DFT results

Formula & Symmetry & Method & c44 [GPa] \\
\hline
La2NiS4 & I4/mmm & MACE-MPA-0 (machine-learned potential) & 20.65 \\